First-principles data

Formula	Theory	d_min(adatom–Ru) at the saddle point of the lowest-energy hopping path [Å]	Transition-state height above the clean surface's topmost atom, for the lowest-barrier hop [Å]	Bader charge at the transition state for the most favourable hop [e]	abs(μ_spin) on the adatom (Hirshfeld, easiest-hop saddle) [μB]
individual manganese atom adsorbed on the (0001) surface of ruthenium under an equibiaxial compressive strain of 3%	r2SCAN+rVV10	2.49	2.08	0.63	4.53